Calculated properties

compound, system, theory, remark, result
clean TiN(100) surface, "reaction [C4H7O]* + MoO2Cl2 → Cl* + [C4H7O]MoO2Cl* at a full inhibitor layer of butanal (bound by butanal → C4H7O* + ½ H2; 5.6 per nm²), 1.78 nm² supercell", optB88-vdW//r²SCAN+rVV10, not checked against measurements; the top may be a constrained point on the way into the layer, "transition-state level, with the zero of energy at the separated reactants 0.40 eV"
bare W(110) surface, "reaction Mo(NMe2)4 → C8H23MoN4* + H* (by C-H scission; Mo(NMe2)4 = tetrakis(dimethylamido)molybdenum) at a full inhibitor layer of acetylacetone (enol) (bound by Hacac → C5H7O2* + ½ H2; 2.7 per nm²), 1.48 nm² supercell", optB88-vdW//r²SCAN+rVV10, not checked against measurements, "transition-state level, with the zero of energy at the separated reactants 0.95 eV; activation energy from the adsorbed state 1.84 eV; increase in TS energy caused by the inhibitor, relative to the uninhibited surface, each at its best site 4.59 eV"
methylated amorphous SiO2 with 2.8 × 10¹⁴ Si-CH3/cm² and 1.4 × 10¹⁴ OH/cm² (SiOCH model), "reaction O-[C3H9Si]* + Ru(EtCp)(dmpd) → O-Ru(EtCp)* + [C3H9Si]dmpd (Ru(EtCp)(dmpd) = (2,4-dimethylpentadienyl)(ethylcyclopentadienyl)ruthenium) at a full inhibitor layer of (dimethylamino)trimethylsilane (bound by SiMe3(NMe2) + H* → SiC3H9* + C2H7N; 0.7 per nm²), 1.45 nm² supercell", rev-vdW-DF2//r²SCAN+rVV10, not checked against measurements; one patch of a glass that a learned potential made; the slab may have a lower form, "transition-state level, with the zero of energy at the separated reactants 2.62 eV; activation energy from the adsorbed state 3.24 eV; reaction energy from the separated reactants to the adsorbed products 1.29 eV; reaction energy from the separated reactants to the separated products 2.80 eV"
amorphous Si3N4 with surface densities of 4.3 NH2 and 4.3 NH per nm², "reaction N-H* + MoCp2H2 → N-MoH(C5H5)2* + H2 (MoCp2H2 = bis(cyclopentadienyl)dihydridomolybdenum) at a full inhibitor layer of acetylacetone (enol) (bound by Hacac + NH2* → C5H7O2* + NH3; 3.4 per nm²), less one molecule per cell,, 1.16 nm² supercell", r²SCAN+rVV10, not checked against measurements; a spectator ligand has slipped on or left its metal; an unconfirmed saddle; its edge-sharing tetrahedra may be unusually reactive; one patch of a glass that a learned potential made; the slab has a lower form, "transition-state level, with the zero of energy at the separated reactants 2.67 eV; activation energy from the adsorbed state 3.42 eV; increase in TS energy caused by the inhibitor, relative to the uninhibited surface, each at its best site 0.85 eV"
bare Cu(111), "reaction [C4H10O3P]* + HfCl4 → Cl* + [C4H10O3P]HfCl3* at a full inhibitor layer of butylphosphonic acid (bound by BuPO3H2 → PC4H10O3* + ½ H2; 5.4 per nm²), 1.48 nm² cell", rev-vdW-DF2//r²SCAN+rVV10, "not checked against measurements; a higher saddle may lie on the way; an inhibitor lifts off the surface, over an unknown barrier; includes a rearrangement of the surface; the top may be a constrained point on the way into the layer", "transition-state level, with the zero of energy at the separated reactants 0.79 eV"
amorphous HfO2 film surface with an areal OH density of 6.7/nm², "reaction [C4H9S]* + HfCp2Cl2 → Cl* + [C4H9S]Hf(C5H5)2Cl (HfCp2Cl2 = dichlorobis(cyclopentadienyl)hafnium) at a full inhibitor layer of butanethiol (bound by BuSH + OH* → C4H9S* + H2O; 3.3 per nm²), less one molecule per cell,, 1.19 nm² supercell", HSE06-D3(BJ)//r²SCAN+rVV10, "not checked against measurements; from a constrained structure, not a true saddle; one patch of a glass that a learned potential made; the constraint may raise the top; the products lie above the transition state", "transition-state level, with the zero of energy at the separated reactants -0.03 eV"
amorphous Al2O3 with 7.2 OH per nm², "reaction [C11H19O2]* + Mo(CO)6 → [C11H19O2]Mo(CO)5* + CO at a full inhibitor layer of 2,2,6,6-tetramethyl-3,5-heptanedione (enol) (bound by Hthd + OH* → C11H19O2* + H2O; 1.8 per nm²), less one molecule per cell,, 1.11 nm² cell", rev-vdW-DF2//r²SCAN+rVV10, not checked against measurements; one patch of a glass that a learned potential made; the slab has a lower form, "transition-state level, with the zero of energy at the separated reactants 1.25 eV; activation energy from the adsorbed state 1.81 eV; reaction energy from the separated reactants to the adsorbed products 0.71 eV; reaction energy from the separated reactants to the separated products 0.90 eV"
bare Mo(110) surface, "reaction MoO2Br2 → MoO2Br* + Br* at a full inhibitor layer of acetic acid (bound by AcOH → C2H3O* + O* + ½ H2; 3.9 per nm²), 1.54 nm² supercell", rev-vdW-DF2//r²SCAN+rVV10, not checked against measurements; an unconfirmed saddle, "transition-state level, with the zero of energy at the separated reactants -1.57 eV; activation energy from the adsorbed state 0.15 eV"